DFT results

hybrid DFT (HSE06) gives orthorhombic CaZnSe2 (Cmmm, no. 65) a mean electron effective mass of 0.23 m_e.

DFT (PBEsol) gives rhombohedral Sr2PtNiO6 (R-3, no. 148) a volume of 11.6 Å³/atom.

DFT (r2SCAN) predicts that the point defect Ca_Ag in tetragonal AgZn2GaO4 (I-42m, no. 121) (substitution level 1/4) has a substitution energy of -4.69 eV.

DFT (LDA) predicts that S substituting for Sb in Ga4GeSb2Se (I-42m) (1 in 10) (remark: doubtful: it includes the strain energy of another functional's geometry) has a substitution energy of -0.79 eV.

hybrid DFT (HSE06) predicts that hexagonal Rb2KAs (P6_3/mmc, no. 194) has a calculated widest gap near the Fermi level of 0.510 eV and a calculated gap between filled and empty levels of 0.510 eV.

hybrid DFT (HSE06) predicts that orthorhombic Ti6W3Co2Ni (Cmmm, no. 65) (remark: doubtful: the cells may be in different spin or electronic states, so their differences needn't come from the stated change) has a volume of 14.5 Å³/atom.

DFT (PBEsol) predicts that the point defect Lu_In in fluorite-type AuIn2 (substitution level 1/16) has a density of states within about 0.4 eV of the Fermi level of 0.354 states/eV per atom.

DFT (r2SCAN) gives a two-dimensional (2D) nanosheet of hexagonal ZrSeTe (P6_3mc, no. 186) (1 ML) an ionization energy of 5.02 eV.